Calculated properties

When an O atom (bonded to 2 In and 1 Ga; 3.09 Å from the defect) at interstitial H (charge +1; as a hydroxyl; nearest metals Zn at 2.6 Å, Ga at 2.6 Å, Zn at 2.7 Å, In at 2.8 Å and In at 3.2 Å) in amorphous InGaZnO4 (cooled at 3 K/ps) is calculated with DFT (r2SCAN) (remark: not checked against measurements; a learned potential made the glass; includes a lasting rearrangement of the glass; without the cell's charged background, about 0.2 eV higher per unit of positive charge; with the core hole its sign may differ), the O 1s BE shift (initial state only) vs. mean O BE of the defect-free film is 0.08 eV and the O 1s binding energy shift in the initial-state approximation, relative to the same atom without the defect is 0.07 eV.
We ran ωB97M-V/SMD//B3LYP-D4 on acid hydrolysis of the Si–Cl bond in SiCl3-Cl by aqueous H3O⁺ (associative pathway, 3 additional explicit waters, etchant concentration 1 mol/L) (remark: this method missed its lab check; the change with temperature is unreliable; probably too high, as the hydronium must stay beside the bond) and found that its ΔG‡ at 80 °C (maximum rise in G from the reactants or any prior minimum) is 91.8 kJ/mol, its decadic logarithm of the Eyring–Polanyi rate per bond in s⁻¹ at 80 °C with etchant at 1 mol dm⁻³ is -0.7, its ΔG‡ at 160 °C (maximum rise in G from the reactants or any prior minimum) is 108.5 kJ/mol and its decadic logarithm of the Eyring–Polanyi rate per bond in s⁻¹ at 160 °C with etchant at 1 mol dm⁻³ is -0.1.
When gaseous Ga(NEt2)2⁻ (singlet, anion of: bis(diethylamido)gallium) is calculated with ωB97X-D3(BJ), the Hirshfeld charge on Ga is -0.06 e and the Hirshfeld charge on each diethylamido ligand is -0.47 e.
When an In atom (bonded to 6 O; 2.76 Å from the defect) at interstitial H (charge +1; as a hydroxyl; nearest metals Zn at 2.4 Å, In at 2.6 Å, Ga at 2.6 Å, In at 2.8 Å and In at 3.1 Å) in amorphous In-Ga-Zn oxide (In:Ga:Zn = 5:1:3) is calculated with DFT (r2SCAN) (remark: not checked against measurements; a learned potential made the glass; without the cell's charged background, about 0.2 eV higher per unit of positive charge; with the core hole its sign may differ), the In 1s BE shift (initial state only) vs. mean In BE of the defect-free film is -0.01 eV and the In 1s binding energy shift in the initial-state approximation, relative to the same atom without the defect is 0.17 eV.